Computed values

HSE06 hybrid DFT predicts that gallium-site technetium in monoclinic ZnGaInO4 (P2/m) (Ga and Zn ordered in rows, charge +2, spin 1, about Cs symmetry, nucleus: Tc with 5 O at 1.78 to 2.10 Å, part of the defect and with the most spin) (remark: transition-metal guests' couplings missed their lab check; the orbital term is left out, and may be large) has an isotropic ⁹⁹Tc hyperfine coupling a of -324 MHz and an axial ⁹⁹Tc hyperfine coupling b (A∥ = a + 2b) of 65.6 MHz. r²SCAN on HSE06 geometries gives Tc_i in diamond cubic Si (charge -1, spin 1, about Td symmetry, nucleus: Tc with 10 Si at 2.44 to 2.72 Å, part of the defect and with the most spin) (remark: transition-metal guests' couplings missed their lab check; sensitive to the k-mesh; the orbital term is left out, and may be large) an isotropic ⁹⁹Tc hyperfine coupling a of -180 MHz and an axial ⁹⁹Tc hyperfine coupling b (A∥ = a + 2b) of 0.00 MHz.